1. α-cristobalite SiO2(101) with 4.9 single silanols per nm², Ru atom (in HORu; bonded to O, and to O of the surface) of the adsorbed product of the step O-Ru(C5H5)* + H2O + H2O → O-Ru(OH)* + CpH + H2O (earlier: RuCp2 binds at O-H and loses Cp as CpH), coverage 0.61 per nm²: HSE06 ΔSCF on r2SCAN+rVV10 geometries (remark: not checked against measurements; the product may have lower forms; less sure, as electrons probably drifted into a level that the hole pulls down; about the mean of a spin-split line; functionals disagree widely; less sure for a transition metal in a compound) core-level Ru 3d5/2 binding-energy shift (relative to Ru bonded to 10 C in gaseous RuCp2) 3.02 eV
2. pristine RuAl(110), surface Ru atom (bonded to 6 Al and 4 Ru, and to 2 C of the adsorbate; 0.1 Å above the adsorbate-free surface's top heavy atom; one of 2 alike) beside intact adsorbed Pt(MeCp)Me3, adsorbate coverage of 1.00 per nm²: PBEsol ΔSCF on r2SCAN+rVV10 geometries (remark: its lab check passed, but had no case like this; partly dissociated, with a bond stretched by over 18%; at best metastable, as a reacted form is lower) Ru 3d5/2 core-level shift with respect to the substrate line 0.18 eV
3. hydroxylated α-Al2O3(0001), with 15.3 bridging OH per nm², Ru atom (in a molecule with no bond to the surface; bonded to 10 C) of intact adsorbed RuCp2, coverage 0.73 per nm²: PBEsol ΔSCF on r2SCAN+rVV10 geometries (remark: not checked against measurements; less sure for a transition metal in a compound) core-level Ru 3d5/2 binding-energy shift (relative to Ru bonded to 10 C in gaseous RuCp2) -0.87 eV
4. Si(111), with one CH3 on each top Si atom, Ru atom (in HO2Ru; bonded to H and 2 O, and to C of the surface) of reacted RuO4 (split into HORu (with H from the slab, on C) and 3 × O (on Si)), coverage 0.87 per nm²: PBEsol ΔSCF on r2SCAN+rVV10 geometries (remark: not checked against measurements; other products may be lower; less sure, as electrons probably drifted into a level that the hole pulls down; less sure for a transition metal in a compound) Ru 3d5/2 core-level shift with respect to Ru bound to 4 O atoms in gaseous RuO$_{4}$ -9.95 eV
5. clean CoSi$_{2}$(111) surface with Si–Co–Si trilayer termination, Ru atom (bonded to 4 O, and to Co of the surface) of intact adsorbed RuO4, adsorbate coverage of 0.91 per nm²: RPBE ΔSCF on r2SCAN+rVV10 geometries (remark: not checked against measurements; partly dissociated, with a bond stretched by over 18%; may be in another magnetic state; at best metastable, as a reacted form is lower; a bond of the surface opens; less sure for a transition metal in a compound) Ru 3d5/2 BE shift from Ru with 4 bonded O neighbors in RuO$_{4}$ vapor (WF of the adsorbate-free surface added) -9.81 eV
6. fluorine-terminated m-HfO$_{2}$(001) with a bridging F density of 7.6 nm⁻², Ru atom (bonded to 10 C) of intact adsorbed Ru(EtCp)2, adsorbate coverage of 0.95 per nm²: r2SCAN ΔSCF on r2SCAN+rVV10 geometries (remark: not checked against measurements; one of several forms of this termination; the surface is metastable, as it has a lower form; less sure for a transition metal in a compound) core-level Ru 3d5/2 binding-energy shift (relative to Ru bonded to 10 C in gaseous Ru(EtCp)2) 0.05 eV, initial-state part of the Ru 3d5/2 shift (relative to Ru bonded to 10 C in gaseous Ru(EtCp)2) 0.92 eV, final-state (screening) part of the Ru 3d5/2 shift (relative to Ru bonded to 10 C in gaseous Ru(EtCp)2) -0.87 eV